Simulation summary

monoclinic Mo₂Lu₂C₃ in C2/m, monoclinic by r2SCAN → abs. cross section per particle volume (small sphere in water, 400–700 nm) 14 μm²/μm³, abs. cross section per particle volume (small sphere in water, 700–1350 nm) 5.9 μm²/μm³
hexagonal Ga₃PdRu₂Sc₃ in P6̄2m, hexagonal by r2SCAN → abs. cross section per particle volume (small sphere in water, 400–700 nm) 15 μm²/μm³, abs. cross section per particle volume (small sphere in water, 700–1350 nm) 6.1 μm²/μm³
tetragonal MnEuNH₂ in P4/mmm, tetragonal by r2SCAN → abs. cross section per particle volume (small sphere in water, 400–700 nm) 24 μm²/μm³, abs. cross section per particle volume (small sphere in water, 700–1350 nm) 9.6 μm²/μm³
tetragonal ZnAu₂Cu₄ in I4/mmm, tetragonal by r2SCAN → abs. cross section per particle volume (small sphere in water, 400–700 nm) 25 μm²/μm³, abs. cross section per particle volume (small sphere in water, 700–1350 nm) 2.2 μm²/μm³